Computed values

Compound	Symmetry	Case	Theory	Remark	Result
LiNa₃O₄Sr₂	Cm	-	PBEsol	-	compression modulus 63 GPa
Ru₂Ti₃W	P4/mmm	-	HISS	-	volume 15 Å^3/atom
Cu₂InSn₄	R3̄m	lattice fixed to that of AgCu₂Sn₄	PBEsol	-	lowest optical-branch frequency at the BZ center (negative for an imaginary mode) 61.87 cm⁻¹
rock-salt GaTe	-	strained +6.75% in shear between [001] and [110]	PET-MAD-S 1.6 (machine-learned potential)	-	lowest optical-branch frequency at the BZ center (negative for an imaginary mode) 57.90 cm⁻¹
Ag₃LiS₂	R3̄m	-	PBEsol	-	mass per unit volume 4.741 g/cm³; mean NN distance 2.319 angstrom; unit-cell parameter a 6.633 angstrom; lattice parameter c 10.88 angstrom; Li-site bond length averaged over the 2 nearest neighbours 2.318 angstrom
CdMg₂Se₅Zn₂	R3m	under biaxial strain of +0.5% in the (0001) plane	r2SCAN	-	calculated band-gap energy 1.7 eV
As₄Cu₂Mg₂Sr₃	P3̄m1	-	PBEsol	-	conduction-band effective mass 0.62 m_e
Mo2WRuCN	C2	-	optB88-vdW	-	DOS near E_F (about ±0.4 eV) 0.667 states/eV per atom
AlPt₅	P6̄2m	-	r2SCAN	without LO-TO splitting	highest Γ-point phonon frequency 209 cm⁻¹
FInSe	P6₃mc	-	r2SCAN	-	conduction-band effective mass 0.07 m_e
HfSe₆SnZr	P312	under biaxial strain of -1% in the (0001) plane	HSE06+D3(BJ)	-	calculated band-gap energy 0.4 eV
Cl₆CsInKY	R3	-	PBEsol	-	conduction-band effective mass 1.02 m_e
C₂GeNb₄Sb	P6̄m2	-	r2SCAN	-	volume 15 Å^3/atom
AuNb	Cmme	-	LDA	-	formation energy per atom -0.2 eV per atom
CdClIO₂Pb₂	Cm	-	rVV10	-	conduction-band effective mass 0.55 m_e
In3Ga2AlSb6	C222	-	r2SCAN+D3(BJ)-ATM	-	formation energy per atom -0.2 eV per atom
InRb₂S₄Sc	P2/m	-	SevenNet-l3i5 (machine-learned potential)	-	formation energy per atom -1.3 eV per atom
YCu4Zn2	I4/mmm	-	HSE06	-	formation energy per atom -0.2 eV per atom
CuY₄Zn	P4/mmm	-	MACE-MPA-0 (machine-learned potential)	-	volume 26 Å^3/atom
CdZn2Te3	Cc	-	LDA	-	conduction-band effective mass 0.06 m_e
Fr2RhF5	P4/mmm	-2% biaxial strain in the (001) plane	PBEsol	-	magnetic moment 0.0 μB per atom
3R-MoSSe	R3m	at 6 GPa	LDA	-	volume 17 Å^3/atom
Ga2Al2N3P	P3m1	-	PBEsol	doubtful	intrinsic resistivity at 300 K 35 uOhm cm
AlAs₆Ga₄Y	P3m1	-	PBEsol	-	conduction-band effective mass 0.08 m_e
LiBiTi2O6	Pmm2	-	SCAN	-	calculated direct band gap 3.649 eV
In₂SiZr	I4/mmm	-	PET-OMat-S (machine-learned potential)	-	arithmetic mean of the Voigt and Reuss shear moduli 17.96 GPa; isotropic Young's modulus in the Voigt–Reuss–Hill (VRH) scheme 49.97 GPa; second-order elastic constant C11 113.4 GPa; second-order elastic constant C12 73.99 GPa; second-order elastic constant C13 58.95 GPa; second-order elastic constant C33 89.52 GPa
B₄NiW₃	Cm	strained +5.4% in shear between [100] and [010]	HISS	-	DOS near E_F (about ±0.2 eV) 0.216 states/eV per atom; energy difference ΔE with respect to the unstrained lattice 21.02 meV atom⁻¹; σ_shear 12.69 GPa
NaOSbSr₂	P4/mmm	-	PBEsol	-	second-order elastic constant C13 23.73 GPa; second-order elastic constant C33 90.11 GPa; second-order elastic constant C44 38.95 GPa; Poisson's ratio ν_H in the Hill approximation 0.194; longitudinal acoustic velocity (polycrystalline average) 4.653 km/s; S-wave velocity of the polycrystalline material 2.868 km/s
MgO₃Zn₂	P31m	-	PET-OMAD-S (machine-learned potential)	-	volume 12 Å^3/atom
AsSCl	P63mc	-	LDA (VWN)	-	calculated direct band gap 1.462 eV
C₅N₄	R3c	at 1 gigapascals	HSE06+D3	without LO-TO splitting	highest Γ-point phonon frequency 2455 cm⁻¹
Be2SnGeAs4	I-4	-	PBEsol	doubtful	static relative permittivity 15